DFT results

- La₂Rh₄Ge₃Si (P4̄m2), substitutional gold impurity at the rhodium site (site 1 of 3), on 1 of 16 sublattice sites: DFT-r2SCAN a 4.265 Å, c-axis lattice parameter 10.16 Å, doped-site bond distance d_avg, averaged over the 4 nearest neighbours 2.617 Å, volumetric strain based on volume per atom 0.661 %
- MgScSe₂ (P3̄m1), substitutional chlorine impurity at the selenium site (next to 3 Mg and 3 Sc), on 1 of 18 sublattice sites: DFT-r2SCAN a 3.858 Å, c-axis lattice parameter 19.07 Å, doped-site bond distance d_avg, averaged over the 6 nearest neighbours 2.902 Å, volumetric strain based on volume per atom 0.143 %